DFT results

LDA gives Pb substituting for Sc in a sheet of ScPS4 (1 in 6) a CBM depth below vacuum of 6.28 eV.
GGA-PBEsol gives Bi_{S} (next to 1 Sb) in a sheet of SbS₂ (1-in-20 replacement) (remark: doubtful) a CBM depth below vacuum of 4.39 eV.
r²SCAN predicts that a GaAlS₃(010) slab (Pnma, #62) (7.1 Å thick layer) has a CBM depth below vacuum of 3.75 eV.
HLE16 gives a Ga₅P₂Sb₃(010) slab (Imm2, #44) (10.3 Å thick layer) a CBM depth below vacuum of 4.93 eV.
rev-vdW-DF2 predicts that a 2D sheet of W₂SeTe₃ (P2₁/m, #11) (2 monolayers) has a CBM depth below vacuum of 3.75 eV.
GGA-PBEsol gives a Ba₂PI(11-20) slab (R-3m, #166) (11.7 Å thick layer) a CBM depth below vacuum of 2.18 eV.
GGA-PBEsol predicts that the (010) surface of MnZnF4 (P21/c) (9.6 Å film) (remark: not the ground state) has a CBM depth below vacuum of 4.46 eV.
BEEF-vdW gives a 2D sheet of CdMn₂Br₆ (P-31m, #162) (1 ML) a CBM depth below vacuum of 4.56 eV.